First-principles data

Q: What does r2SCAN ΔSCF on r2SCAN+rVV10 geometries give for a C atom (bonded to 3 H and N; one of 10 alike) of intact adsorbed Ta(NMe2)5 on bare, distorted (100) surface of cubic TaN (surface coverage 0.65 nm⁻²) (remark: not checked against measurements; the thin slab distorts; the surface is metastable, as it has a lower form; partly dissociated, with a bond stretched by over 18%; the slab is probably too thin, so it may be 0.4 eV off)?
A: The C 1s XPS chemical shift vs. C bonded to 3 H and N in gas-phase Ta[N(CH3)2]5 (adsorbate-free surface work function added) is -1.27 eV, the initial-state part of the C 1s shift (relative to C bonded to 3 H and N in gaseous Ta(NMe2)5, after adding the adsorbate-free surface's work function) is 0.78 eV and the final-state (screening) part of the C 1s shift (relative to C bonded to 3 H and N in gaseous Ta(NMe2)5, after adding the adsorbate-free surface's work function) is -2.05 eV.